{"compound": "α-quartz SiO2(10-10) with 7.6 vicinal silanols per nm²", "system": "etch step (*O)3SiF + HF(g) + H2O(g) → (*O)2SiF2 + *OH + H2O(g) (HF breaking the Si-O back bond, with H2O as the proton's relay), surface unit cell of 1.31 nm²", "method": "RPBE//r2SCAN+rVV10", "remark": "r2SCAN+rVV10 missed its lab check on barriers; a higher saddle may lie on the way; a lower path may exist; the reference surface relaxed to a lower form", "activation barrier (from the adsorbed state) [eV]": 2.45, "transition-state energy (relative to the separated reactants) [eV]": 1.65, "reverse barrier (from the adsorbed products) [eV]": 0.97}
{"compound": "Si(100) 2×1 with both atoms of every dimer bearing one F", "system": "etch step (*Si)2(*SiF)Si• + CHF3(g) → (*Si)2(*SiF)SiF + CHF2(g) (the dangling bond taking F from CHF3), surface unit cell of 1.18 nm²", "method": "HSE06-D3(BJ)//r2SCAN+rVV10", "remark": "this method missed its lab check on barriers; its electronic state is in doubt; semilocal DFT tends to lower or remove radicals' barriers", "activation barrier (from the adsorbed state) [eV]": 1.16, "transition-state energy (relative to the separated reactants) [eV]": 0.93, "reverse barrier (from the adsorbed products) [eV]": 1.29, "overall barrier (largest rise from any state to a later one, desorption included) [eV]": 1.16}